DFT results

3C-carborundum, Zn-for-Si substitution, neutral, 2 unpaired electrons, 1e20 defects/cm³ by HSE06 (partly with r²SCAN force constants) + T-matrix and Boltzmann transport (remark: the same calculation in r2SCAN missed its lab check; leaves out scattering by the defect's spin or reorientation; may not be converged in the phonon mesh; rough, as its spin state depends on the k-points) → lattice thermal conductivity reduction at 300 K 64 %, thermal resistivity increment ΔW (300 K) 3.3 m K/kW